Calculated properties

RPBE at r2SCAN's lattice predicts that Be on Al's site next to a vacancy of As in zinc-blende AlAs (F-43m) (charge +2, C3v symmetry) has a mean distance from Be to 3 As neighbours (for the defect's Be, 64-site cell, one k-point) of 2.200 Å.